crystal & symmetry & system & theory & result \\
\hline
orthorhombic Nb$_2$CN & Cmc2$_1$ & - & r2SCAN meta-GGA & formation energy -0.82 eV per atom \\
orthorhombic cadmium platinum tin oxide (CdPtSn$_2$O$_6$) & Cmmm & +0.75% uniaxial strain along [001] & GGA-PBEsol & density of states within about 0.2 eV of the Fermi level 0.075 states/eV per atom; energy relative to the unstrained cell 0.456 meV/atom; uniaxial stress, positive in tension 1.576 GPa \\